Simulation summary

When CrW (space group Imma) is calculated with r2SCAN, the colour CIELAB (L*) is 81, the colour CIELAB (a*) is 1, the colour CIELAB (b*) is -1 and the colour CIELAB (C*) is 1.

When ordered W$_{0.5}$Mo$_{0.5}$Ni (space group Pm) is calculated with r2SCAN, the colour CIELAB (L*) is 81, the colour CIELAB (a*) is -1, the colour CIELAB (b*) is 1 and the colour CIELAB (C*) is 2.

When Y$_4$CaSe$_5$ (space group R$\bar{3}$m) is calculated with r2SCAN, the colour CIELAB (L*) is 73, the colour CIELAB (a*) is 13, the colour CIELAB (b*) is 56 and the colour CIELAB (C*) is 58.

We ran r2SCAN on Al$_4$AuPtBa$_2$ (space group Amm2) and found that its colour CIELAB (L*) is 73, its colour CIELAB (a*) is 4, its colour CIELAB (b*) is 7 and its colour CIELAB (C*) is 8.